First-principles data

With DFT-LDA, we obtain for the P21/c monoclinic phase of HfO2 with Ce dopants occupying 6.25% of cation sites (clamped to the polar phase's (001) plane at +1% biaxial strain, in its own lowest orientation, one quasi-random Hf30Ce2O64 cell) (remark: not checked against measurements) a theoretical bandgap (counting any defect levels) of 2.26 eV.
With r2SCAN+rVV10, we obtain for ZrO2:Sc (Pca2₁, 6.25% cation-site substitution, 1.56% of O sites vacant for charge balance) (clamped to the polar phase's (001) plane at +1% biaxial strain, in its own lowest orientation, one quasi-random Zr30Sc2O63 cell) (remark: not checked against measurements) a theoretical bandgap (counting any defect levels) of 3.81 eV.